Simulation summary

MoSi₄Ti [F222] was studied in PBEsol, where its unit-cell parameter a equals 4.649 Å, its cell length b equals 8.172 Å and its lattice constant c equals 8.519 Å.